Simulation summary

With SevenNet-l3i5 (machine-learned potential), we obtain for SrBiBO4 (C2/m, No. 12) a lowest ω_opt(Γ) (< 0 if imaginary) of -67.64 cm⁻¹.

Calculations on ScNb2Mn3 (P4/mmm, No. 123) (at 4 GPa) with HSE06 hybrid DFT (remark: doubtful: the cells may be in different spin or electronic states, so their differences needn't come from the stated change) yield a lowest ω_opt(Γ) (< 0 if imaginary) of 88.36 cm⁻¹.

With r2SCAN meta-GGA, we obtain for YAlSbAsO8 (I-4m2, No. 119) a lowest ω_opt(Γ) (< 0 if imaginary) of -219.5 cm⁻¹, a mean clamped-ion dielectric constant of 3.724, a static refractive index n(0) averaged over directions of 1.930 and an optical anisotropy Δn (ne − no) of 0.139.

Calculations on CsZn2BO3Cl2 (R32, No. 155) with r2SCAN meta-GGA yield a lowest ω_opt(Γ) (< 0 if imaginary) of 34.55 cm⁻¹.